A (110)-oriented surface of In2 N1 Zr4 (I4₁/amd, tetragonal) (7.8-Å-thick slab) was studied in DFT-r2SCAN, where its mean distance to the nearest neighbour equals 2.446 Å, its distance between the film's outermost nuclei equals 6.259 Å and its shortest distance between two atoms equals 2.094 Å.

Within DFT-r2SCAN, a (100)-oriented surface of Co1 Ge1 Hf1 (Pnma, orthorhombic) (6.4-Å-thick slab) is found to have a mean distance to the nearest neighbour of 2.389 Å, a distance between the film's outermost nuclei of 6.188 Å and a shortest distance between two atoms of 2.281 Å.

A (100)-oriented surface of Fe1 Ni1 Pd1 (I4mm, tetragonal) (3.9-Å-thick slab) was studied in DFT-PBEsol, where its mean distance to the nearest neighbour equals 2.398 Å, its distance between the film's outermost nuclei equals 2.806 Å and its shortest distance between two atoms equals 2.244 Å.

Within DFT-HSE06, a (001)-oriented surface of As2 Cu1 Mg2 O8 (P-1, triclinic) (18.6-Å-thick slab) is found to have a mean distance to the nearest neighbour of 1.742 Å, a distance between the film's outermost nuclei of 17.09 Å and a shortest distance between two atoms of 1.654 Å.

Within DFT-r2SCAN, a (100)-oriented surface of Ge1 Ni3 Se4 (I-42m, tetragonal) (13.4-Å-thick slab) is found to have a mean distance to the nearest neighbour of 2.302 Å, a distance between the film's outermost nuclei of 12.98 Å and a shortest distance between two atoms of 2.256 Å.

A (101)-oriented surface of Ag2 Hg1 I4 (I-42m, tetragonal) (5.7-Å-thick slab) was studied in DFT-HSE06, where its mean distance to the nearest neighbour equals 2.755 Å, its distance between the film's outermost nuclei equals 4.543 Å and its shortest distance between two atoms equals 2.751 Å.

A sheet of TaPtSe3Te (Cm) (4 layers) was studied in r2SCAN+D3(BJ), where its mean distance to the nearest neighbour equals 2.543 Å, its height between the outermost atoms equals 22.47 Å and its mean spacing of the layers equals 6.320 Å.

Within DFT-HSE06, a (10-10)-oriented surface of Al3 As2 P1 (P6₃mc, hexagonal) (10.3-Å-thick slab) is found to have a mean distance to the nearest neighbour of 2.381 Å, a distance between the film's outermost nuclei of 8.614 Å and a shortest distance between two atoms of 2.248 Å.